{"compound": "amorphous InGaZnO₄ with a surface OH density of 6.9 nm⁻²", "system": "surface Ga atom (bonded to 3 O, and to O of the adsorbate; 1.1 Å below the adsorbate-free surface's top heavy atom) beside the adsorbed product of the step O-GaEt2* + H2O → O-GaEt(OH)* + C2H6 (earlier: GaEt3 binds at O-H and loses Et as C2H6), adsorbed at an areal density of 0.86/nm²", "method": "r2SCAN ΔSCF on r2SCAN+rVV10 geometries", "remark": "its lab check passed, but had no case like this; one small patch, and a learned potential made the glass; the surface is metastable, as it has a lower form; its calibration, in a metal, may not carry over; the product may have lower forms", "Ga 2p3/2 core ionization energy (relative to the vacuum level of the surface with no adsorbate, calibrated using one experimental peak) [eV]": 1122.54}
{"compound": "pristine GaN(101̄0)", "system": "surface Ga atom (bonded to 3 N, and to Br of the adsorbate; 0.1 Å above the adsorbate-free surface's top heavy atom) beside reacted HBr (split into Br (on Ga) and H (on N)), adsorbed at an areal density of 1.01/nm²", "method": "r2SCAN ΔSCF on r2SCAN+rVV10 geometries", "remark": "its lab check passed, but had no case like this; its calibration, in a metal, may not carry over; other products may be lower", "Ga 2p3/2 core ionization energy (relative to the vacuum level of the surface with no adsorbate, calibrated using one experimental peak) [eV]": 1122.15}
{"compound": "bare Cu(111) surface", "system": "Ga atom (bonded to C, and to 3 Cu of the surface) of intact adsorbed GaMe, adsorbed at an areal density of 1.14/nm²", "method": "RPBE ΔSCF on r2SCAN+rVV10 geometries", "remark": "its lab check passed, but had no case like this; its calibration, in a metal, may not carry over", "Ga 2p3/2 core-level binding energy relative to E_F (calibrated against one experimental peak) [eV]": 1116.57}
{"compound": "(101) surface of α-cristobalite SiO₂ with a single-silanol density of 4.9 nm⁻²", "system": "Ga atom (in CH4GaO; bonded to O and C, and to 2 O of the surface) of the adsorbed product of the step O-GaMe2* + H2O → O-GaMe(OH)* + CH4 (earlier: GaMe3 binds at O-H and loses Me as CH4), adsorbed at an areal density of 0.61/nm²", "method": "HSE06 ΔSCF on r2SCAN+rVV10 geometries", "remark": "its lab check passed, but had no case like this; its calibration, in a metal, may not carry over; the product may have lower forms", "Ga 2p3/2 core ionization energy (relative to the vacuum level of the surface with no adsorbate, calibrated using one experimental peak) [eV]": 1123.73}
{"compound": "pristine β-Ga₂O₃(010)", "system": "surface Ga atom (bonded to 3 O, and to C of the adsorbate; 0.1 Å below the adsorbate-free surface's top heavy atom) beside reacted hexafluoroacetylacetone (enol) (split into C5HF6O2 (on Ga and O) and H (on O)), adsorbed at an areal density of 0.73/nm²", "method": "PBEsol ΔSCF on r2SCAN+rVV10 geometries", "remark": "its lab check passed, but had no case like this; the surface is metastable, as it has a lower form; its calibration, in a metal, may not carry over; other products may be lower", "Ga 2p3/2 core ionization energy (relative to the vacuum level of the surface with no adsorbate, calibrated using one experimental peak) [eV]": 1123.23}
{"compound": "bare monoclinic HfO2(-111)", "system": "Ga atom (bonded to 3 C, and to O of the surface) of intact adsorbed GaMe3, coverage 0.76 per nm²", "method": "HSE06 ΔSCF on r2SCAN+rVV10 geometries", "remark": "its lab check passed, but had no case like this; its calibration, in a metal, may not carry over", "Ga 2p3/2 core ionization energy (relative to the vacuum level of the surface with no adsorbate, calibrated using one experimental peak) [eV]": 1121.35}
{"compound": "Si(100)-(2×1), with one H on each dimer atom", "system": "Ga atom (in C2H6Ga; bonded to 2 C, and to Si of the surface) of the adsorbed product of the step Si-H* + GaMe3 → Si-GaMe2* + CH4, coverage 0.85 per nm²", "method": "HSE06 ΔSCF on r2SCAN+rVV10 geometries", "remark": "its lab check passed, but had no case like this; its calibration, in a metal, may not carry over; the product may have lower forms", "Ga 2p3/2 core ionization energy (relative to the vacuum level of the surface with no adsorbate, calibrated using one experimental peak) [eV]": 1121.84}
{"compound": "GaAs(100)-(2×2), ending in As dimers with one H each", "method": "r2SCAN ΔSCF on r2SCAN+rVV10 geometries", "remark": "its lab check passed, but had no case like this; its calibration, in a metal, may not carry over", "vacuum-referenced Ga 2p3/2 XPS binding energy of the interior component at a depth of roughly 6 Å (calibrated to a single measured peak) [eV]": 1121.48, "vacuum-referenced As 3d5/2 XPS binding energy of the interior component at a depth of roughly 6 Å (calibrated to a single measured peak) [eV]": 45.49}
{"compound": "pristine α-Al₂O₃(0001)", "system": "Ga atom (in C4H10Ga; bonded to 2 C, and to 2 O of the surface) of reacted GaEt3 (split into C4H10Ga (on Al and O) and C2H5 (on Al)), adsorbed at an areal density of 0.73/nm²", "method": "r2SCAN ΔSCF on r2SCAN+rVV10 geometries", "remark": "its lab check passed, but had no case like this; its calibration, in a metal, may not carry over; other products may be lower", "Ga 2p3/2 core ionization energy (relative to the vacuum level of the surface with no adsorbate, calibrated using one experimental peak) [eV]": 1123.06}
{"compound": "bare W(110) surface", "system": "Ga atom (in CH3Ga; bonded to C, and to 4 W of the surface) of reacted GaMe3 (split into CH3Ga (on W) and 2 × CH3 (on W)), adsorbed at an areal density of 0.88/nm²", "method": "RPBE ΔSCF on r2SCAN+rVV10 geometries", "remark": "its lab check passed, but had no case like this; its calibration, in a metal, may not carry over; other products may be lower", "Ga 2p3/2 core-level binding energy relative to E_F (calibrated against one experimental peak) [eV]": 1115.81}
{"compound": "Mo(110) slab with a p(2×1) array of O adatoms in threefold-coordinated hollows (½ monolayer)", "system": "Ga atom (bonded to 3 C, and to O of the surface) of intact adsorbed GaMe3, adsorbed at an areal density of 0.89/nm²", "method": "r2SCAN ΔSCF on r2SCAN+rVV10 geometries", "remark": "its lab check passed, but had no case like this; its calibration, in a metal, may not carry over; at best metastable, as a reacted form is lower", "Ga 2p3/2 core-level binding energy relative to E_F (calibrated against one experimental peak) [eV]": 1116.60}